Calculated properties

* reaction HI* → H* + I* on Ru(0001) precovered with 1.3 dmbd per nm², 1.59 nm² cell, dmbd: 2,3-dimethylbutadiene: rev-vdW-DF2 I-H bond length in the transition state (breaking bond) 1.79 Å, magnitude of the TS imaginary frequency with the slab atoms held fixed 622 1/cm, transition-state net Bader charge of the adsorbate -0.01 e, zero-point vibrational energy correction to the forward reaction barrier -0.03 eV